NiSeS [Imma] by r2SCAN meta-GGA => mean atomic volume 18.6 Å³ per atom
NaLi3Mo6Se8 [R-3] by r2SCAN meta-GGA => D_calc 5.97 g/cm3, formation energy ΔE_cp relative to the most competing phases 15 meV per atom, E_coh per atom 4.20 eV atom⁻¹
Sc12Ga3SbO24 [R3] by HSE06 hybrid DFT => calculated band-gap energy 3.84 eV
Th2HfTaON5 [Pc] by r2SCAN meta-GGA => D_calc 11.16 g/cm3, formation energy ΔE_cp relative to the most competing phases 31 meV per atom, E_coh per atom 7.42 eV atom⁻¹